Compound & Space group & Functional & Result \\
\hline
ZrHf2N4 & R3m & PBEsol & computed Eg (direct) 0.829 eV \\
CaSrNb2O6 & P4/mmm & PET-OMat-S (machine-learned potential) & volume per atom 13 Å³/atom \\